r2SCAN+rVV10 gives the reaction HfCp(NMe2)3 → C11H22HfN3* + H* (by C-H scission; HfCp(NMe2)3 = (cyclopentadienyl)tris(dimethylamido)hafnium) at a full inhibitor layer of (dimethylamino)trimethylsilane (bound by SiMe3(NMe2) → SiC5H14N* + ½ H2; 1.9 per nm²) on bare (0001) face of ruthenium (1.57 nm² surface unit cell) (remark: not checked against measurements; the inhibitors move aside, over an unknown barrier) an energy of the adsorbed products relative to the separated reactants of -0.84 eV. optB88-vdW//rev-vdW-DF2 predicts that the surface reaction SiI2(CH3)2_ads → SiI(CH3)2_ads + I_ads on single-crystal Mo(110) (remark: not checked against measurements) has a reaction energy at infinite separation of the adsorbed species of -0.44 eV. RPBE//rev-vdW-DF2 gives Ti(CH3)Cl3_ad → Ti(CH2)Cl3_ad + H_ad on Al-terminated γ-TiAl (110) (remark: this method puts whole depositions too far uphill) a reaction energy at infinite separation of the adsorbed species of 0.30 eV. rev-vdW-DF2 gives the reaction Ti(NH)I* → Ti(NH)* + I* on N/Ti-terminated TiN(100) (remark: this method puts whole depositions too far uphill) a reaction energy at infinite separation of the adsorbed species of 1.29 eV. r2SCAN+rVV10 predicts that the reaction H2 → H* + H* on Co(0001) at full monolayer H* coverage on fcc sites (0.84 nm² surface unit cell) (remark: not checked against measurements) has an energy of the adsorbed products relative to the separated reactants of 1.11 eV. RPBE//r2SCAN+rVV10 predicts that the reaction SnH3* + H* → SnH2* + H2(g) (elimination from an adsorbed fragment; the group's H leaves with the other site's H) at the two atoms of one dimer (Ge-SnH3 and Ge-H) on otherwise H-covered Si(001)-2×1 (2.36 nm² cell) (remark: not checked against measurements) has a reaction energy (to the separated products, at the best site found) of 0.69 eV. optB88-vdW//rev-vdW-DF2 gives CH3N(CH3)CHC(CH2)O(ads) → CH3N(CH2)CHC(CH2)O(ads) + H(ads) on Ni-terminated δ-Ni2Si(100) (axes b < a < c) (remark: not checked against measurements) a reaction energy at infinite separation of the adsorbed species of 0.41 eV. ωB97M-V//r2SCAN+rVV10 predicts that the reaction O-H* + Ru(cymene)(chd) → O-Ru(chd)(cymene·H)* (Ru(cymene)(chd) = (1,3-cyclohexadiene)(p-cymene)ruthenium) at a full inhibitor layer of bis(dimethylamino)dimethylsilane (bound by SiMe2(NMe2)2 + H* → SiC4H12N* + C2H7N; 2.1 per nm²) on a-SiO2 with an OH site density of 4.1 sites/nm² (1.45 nm² surface unit cell) (remark: not checked against measurements; one patch of a glass that a learned potential made; the slab has a lower form) has an energy of the adsorbed products relative to the separated reactants of 0.70 eV. rev-vdW-DF2 on r2SCAN+rVV10 geometries gives the reaction Al-O + H2O → Al-OH + H-O of one molecule with one Al-O bond in Al3O3N in the amorphous state (one representative scissile bond of 1.79 Å making angles of 89° and 131° at O, first shells: 2 O and 2 N around the attacked Al, 3 Al around the leaving O) (remark: the same calculation in r2SCAN+rVV10 missed its lab check on reaction energies; a learned potential made the glass; other bonds change too; the search is unsure in glasses with a metal; the attacked bond doesn't fully break) an energy change on reaction, starting from the free gas and the gas-free glass (negative when favoured) of 1.06 eV. optB88-vdW//rev-vdW-DF2 predicts that the reaction CoCp(CO)2* → Co(cyclo[CCHCHCHCH])(CO)2* + H* on Si-terminated CoSi2(111) precovered with 1.3 Co(Cp) per nm² (1.49 nm² cell) (remark: this method puts whole depositions too far uphill; an adsorbed state may be short-lived) has a reaction energy at infinite separation of the adsorbed species of -0.04 eV. RPBE//r2SCAN+rVV10 predicts that the etch step *GeF2 + HF(g) → *GeF2-F + H (on 1 O) (HF splitting its H-F bond) on fluorinated rutile GeO2(110), with 5.6 terminal F and 5.6 bridging F per nm² (at a site with one Ge that starts bonded to O at 1.84, O at 1.84, O at 1.86, O at 1.86, F at 1.92 and F at 1.92 Å, 1.07 nm² cell) (remark: not checked against measurements; other bonds change too; sensitive to the slab's thickness; the product isn't quite the equation's) has an energy of reaction (infinitely separated reactants to product) of 2.11 eV. rev-vdW-DF2 on r2SCAN+rVV10 geometries predicts that the reaction Si-Si + NH3 → Si-NH2 + H-Si of one molecule with one Si-Si bond in amorphous SiO_x (x = 1.5) in a supercell of composition Si44O66 (at one 2.36 Å bond picked for a low product, with the attacked Si bonded to 2 O and 2 Si, and the leaving Si to 2 O and 2 Si at angles of 97°, 115° and 117° to the bond) (remark: the same calculation in r2SCAN+rVV10 missed its lab check on reaction energies; the glass is a bond-switching model) has an energy change on reaction, starting from the free gas and the gas-free glass (negative when favoured) of -1.47 eV. RPBE//rev-vdW-DF2 predicts that the bond-breaking step that turns adsorbed CCN into adsorbed C2 plus nitrogen adatom on Al/Ni-terminated NiAl(110) (remark: not checked against measurements) has a reaction energy at infinite separation of the adsorbed species of 0.33 eV. r2SCAN+rVV10//rev-vdW-DF2 gives the elementary step Ir(CH2CHCH2)* + * → Ir* + CH2CHCH2* on Ir(211) (remark: this method puts whole depositions too far uphill) a reaction energy at infinite separation of the adsorbed species of -0.25 eV. rev-vdW-DF2 gives the reaction CH3CH(CH3)NC(CH3)N* → CH3CH(CH3)NCCH3* + N* on Al-terminated θ-CuAl2(001) (remark: not checked against measurements) a reaction energy at infinite separation of the adsorbed species of 0.09 eV. rev-vdW-DF2 gives the reaction Ru(CH3CH(CH2)CH3)Cl(CO)3* → RuCl(CO)3* + CH3CH(CH2)CH3* on Al-terminated RuAl(100) (remark: this method puts whole depositions too far uphill) a reaction energy at infinite separation of the adsorbed species of -0.83 eV. optB88-vdW//r2SCAN+rVV10 gives the reaction O-H* + HfCl4 → O-HfCl3* + HCl on hydroxylated (0001) face of hexagonal wurtzite ZnO with OH in bridging positions at 5.6 groups per nm² (1.08 nm² surface unit cell) (remark: not checked against measurements; other bonds change too; the polar slab has an unscreened field) an energy of the adsorbed products relative to the separated reactants of -2.81 eV, an overall reaction energy, separated reactants to separated products of -2.05 eV and a gaseous product desorption energy of 0.77 eV. r2SCAN+rVV10//rev-vdW-DF2 gives the surface reaction CH3CC_ads → CH2CC_ads + H_ads on single-crystal Ni(111) (remark: not checked against measurements) a reaction energy at infinite separation of the adsorbed species of 0.13 eV. RPBE//rev-vdW-DF2 predicts that the surface reaction Si3H8_ads → SiH3SiH2_ads + SiH3_ads at the Co/Si-terminated (100) surface of CoSi (remark: not checked against measurements; an adsorbate has partly split) has a reaction energy at infinite separation of the adsorbed species of -0.26 eV. r2SCAN+rVV10//rev-vdW-DF2 gives the Langmuir–Hinshelwood step cyclo[C(CHCH3)CHCHCHCH](a) + O(a) → cyclo[C(CHCH2)CHCHCHCH](a) + OH(a) over Rh(211) (remark: not checked against measurements; the slab's lower magnetic state isn't used) a reaction energy at infinite separation of the adsorbed species of -0.56 eV. rev-vdW-DF2 gives CHCHCHC* dissociation to CCHCHC* and H* on C54-phase TiSi2(131) with mixed Si/Ti termination (indexed with a < b < c) (remark: not checked against measurements) a reaction energy at infinite separation of the adsorbed species of 0.52 eV. rev-vdW-DF2 gives the bond-breaking step that turns adsorbed CH3N(CH)CH3 into adsorbed CH3N(C)CH3 plus hydrogen adatom on Al/Co-terminated CoAl(110) (remark: not checked against measurements) a reaction energy at infinite separation of the adsorbed species of -1.17 eV. optB88-vdW//rev-vdW-DF2 predicts that the reaction Ta(N(CH3)2)5(NH2)* → Ta(N(CH3)2)4(NH2)* + N(CH3)2* on N-terminated ε-TaN(10-11) (remark: this method puts whole depositions too far uphill) has a reaction energy at infinite separation of the adsorbed species of -2.53 eV. rev-vdW-DF2//r2SCAN+rVV10 predicts that the reaction MoCl5 → MoCl4* + Cl* at a full inhibitor layer of butylsilane (bound by SiH3(nBu) + H* → SiC4H11* + H2; 2.7 per nm²), less one molecule per cell, on a-Al2O3 with an OH site density of 7.2 sites/nm² (1.11 nm² surface unit cell) (remark: not checked against measurements; in the adsorbed product the ligand only bridges to the surface; one patch of a glass that a learned potential made; the slab has a lower form) has an energy of the adsorbed products relative to the separated reactants of -0.97 eV.